{"formula": "SrPd3Tl2", "sg": "P6/mmm", "xc": "DFT (r2SCAN)", "energy of formation [eV per atom]": -0.46}
{"formula": "monoclinic Na3Nd2Te6Y", "sg": "C2/m, monoclinic", "xc": "r²SCAN+rVV10", "energy of formation [eV per atom]": -1.58}
{"formula": "hexagonal CaGe3Nb", "sg": "P6_3/mmc, hexagonal", "xc": "DFT (r2SCAN)", "energy of formation [eV per atom]": -0.44}
{"formula": "CaNiAs2", "sg": "I4/mmm", "xc": "DFT (r2SCAN)", "energy of formation [eV per atom]": -0.75}
{"formula": "orthorhombic HfRhY", "sg": "Pnma, orthorhombic", "xc": "DFT (r2SCAN)", "energy of formation [eV per atom]": -0.67}
{"formula": "monoclinic La5Pd2Pt5", "sg": "C2/m, monoclinic", "xc": "DFT (r2SCAN)", "energy of formation [eV per atom]": -1.11}
{"formula": "tetragonal Au4Ca5Rh", "sg": "P4/mmm, tetragonal", "xc": "DFT (r2SCAN)", "energy of formation [eV per atom]": -0.72}
{"formula": "triclinic C14H14N2NiO5S2", "sg": "P-1, triclinic", "xc": "r²SCAN+rVV10", "energy of formation [eV per atom]": -0.32}
{"formula": "triclinic C6H20BGaO", "sg": "P-1, triclinic", "xc": "r²SCAN+rVV10", "energy of formation [eV per atom]": -0.20}
{"formula": "tetragonal Cu2Mg3Pd", "sg": "P4/mmm, tetragonal", "xc": "DFT (r2SCAN)", "energy of formation [eV per atom]": -0.28}
{"formula": "tetragonal SnZnZr4", "sg": "P4/mcc, tetragonal", "xc": "DFT (r2SCAN)", "energy of formation [eV per atom]": -0.33}
{"formula": "orthorhombic AgAl2SiSr", "sg": "Imm2, orthorhombic", "xc": "DFT (r2SCAN)", "energy of formation [eV per atom]": -0.33}
{"formula": "Cd(PF6)Cl", "sg": "P1", "xc": "r²SCAN+rVV10", "energy of formation [eV per atom]": -2.52}
{"formula": "triclinic F6MnMo", "sg": "P-1, triclinic", "xc": "r²SCAN+U", "energy of formation [eV per atom]": -2.83}
{"formula": "Mg3Au2", "sg": "P-3m1", "xc": "DFT (r2SCAN)", "energy of formation [eV per atom]": -0.54}
{"formula": "orthorhombic Mg4Sn4Sr3", "sg": "Immm, orthorhombic", "xc": "DFT (r2SCAN)", "energy of formation [eV per atom]": -0.60}
{"formula": "orthorhombic AsCaSb", "sg": "Cmcm, orthorhombic", "xc": "r²SCAN+rVV10", "energy of formation [eV per atom]": -0.80}
{"formula": "V4Cr3Fe", "sg": "P4/mmm", "xc": "DFT (r2SCAN)", "energy of formation [eV per atom]": -0.04}
{"formula": "trigonal AgBr8Cs3Mg2", "sg": "P-3m1, trigonal", "xc": "r²SCAN+rVV10", "energy of formation [eV per atom]": -1.66}
{"formula": "cubic AgAuSc2", "sg": "Fm-3m, cubic", "xc": "DFT (r2SCAN)", "energy of formation [eV per atom]": -0.58}
{"formula": "trigonal Cl6GaInU", "sg": "P-31c, trigonal", "xc": "r²SCAN+U", "energy of formation [eV per atom]": -1.54}
{"formula": "rhombohedral AmCsTe2", "sg": "R-3m, rhombohedral", "xc": "r²SCAN+rVV10", "energy of formation [eV per atom]": -1.44}
{"formula": "cubic AgYZn4", "sg": "F-43m, cubic", "xc": "DFT (r2SCAN)", "energy of formation [eV per atom]": -0.21}
{"formula": "Sc5Pt4Ge6", "sg": "Immm", "xc": "DFT (r2SCAN)", "energy of formation [eV per atom]": -1.00}